non-crystalline (SiO$_{2}$)$_{0.663}$(SrO)$_{0.301}$(Al$_{2}$O$_{3}$)$_{0.036}$
functional: r2SCAN+rVV10
remark: a learned potential made the glass; this method failed its lab check; its conductivities tend to be low
Allen-Feldman thermal conductivity (100 K): 0.388 W/(m K)
Allen-Feldman thermal conductivity (150 K): 0.512 W/(m K)
Allen-Feldman thermal conductivity (200 K): 0.597 W/(m K)
Allen-Feldman thermal conductivity (250 K): 0.659 W/(m K)
Allen-Feldman thermal conductivity (400 K): 0.770 W/(m K)
Allen-Feldman thermal conductivity (500 K): 0.811 W/(m K)

non-crystalline Ga$_{12}$Sb$_{50}$Te$_{38}$ (at.%)
functional: r2SCAN+rVV10
remark: a learned potential made the glass; this method failed its lab check; its conductivities tend to be low
Allen-Feldman thermal conductivity (600 K): 0.153 W/(m K)

amorphous Al76Zr18Si6 oxide
functional: r2SCAN+rVV10
remark: a learned potential made the glass; this method failed its lab check; its conductivities tend to be low
Allen-Feldman thermal conductivity (600 K): 1.54 W/(m K)

amorphous Zr75Al15Ta10 oxide
functional: r2SCAN+rVV10
remark: a learned potential made the glass; this method failed its lab check; its conductivities tend to be low
Allen-Feldman thermal conductivity (100 K): 0.466 W/(m K)
Allen-Feldman thermal conductivity (150 K): 0.669 W/(m K)
Allen-Feldman thermal conductivity (200 K): 0.819 W/(m K)
Allen-Feldman thermal conductivity (250 K): 0.926 W/(m K)
Allen-Feldman thermal conductivity (400 K): 1.10 W/(m K)
Allen-Feldman thermal conductivity (500 K): 1.15 W/(m K)